Calculated properties

* ordered PbTe0.5Se0.5, two-dimensional structure: PBE ionisation energy 4.54 eV
* NbTaCN in P3m1: PBEsol elastic Debye temperature θD 581.0 K
* Hg3O2Cl2 in P21/c: MACE-MPA-0 (machine-learned potential) E_form -0.56 eV atom⁻¹
* Zn5Mg3Cd2Te10 in Pm: PBEsol calculated band gap Eg 1.12 eV
* Sn3ZrS8 in R-3m, gallium incorporated on the tin sublattice, doped with 16.7% gallium: PBEsol lattice parameter a 7.182 Å, c-axis length 18.03 Å, average distance from the dopant site to its 6 nearest neighbors 2.487 Å, lattice volume change on a per-atom basis -2.358 %
* Hg2MgLi4Ge in R3m: PBEsol lattice parameter a 4.559 Å, c-axis length 22.85 Å, volumetric mass density 6.370 g/cc, nearest-neighbor distance averaged over all atoms 2.749 Å, smallest interatomic separation 2.717 Å
* scrutinyite-type SnO2, (100) face, thickness t = 7.2 Å: PBE surface energy σ 1.46 J/m^2
* β-Si3N4, (0001) face, thickness t = 7.3 Å: TPSS (remark: doubtful: it includes the strain energy of another functional's geometry) surface energy σ 2.81 J/m^2; vs measured: Si3N4 (phase not stated): mean surface energy 1.8 J/m² (clean powder surface)
* L12 AuAg3 in Pm-3m, Pt substituting for Au, 1 in 8: LDA (remark: doubtful: it includes the strain energy of another functional's geometry) substitutional energy 0.16 eV
* cubic WNiSr2O6: r2SCAN (remark: doubtful) hole effective mass (harmonic mean over directions) 0.684 mₑ
* Ag3Li in Fm-3m: PBEsol (remark: doubtful) highest phonon frequency at q = 0 for the cell used in the calculation 325.5 cm^-1
* Al6CuAg in P4/mmm, iron incorporated on the copper sublattice, site fraction 1/4: LDA lattice parameter a 5.556 Å, c-axis length 3.902 Å, average distance from the dopant site to its 12 nearest neighbors 2.689 Å, lattice volume change on a per-atom basis -1.197 %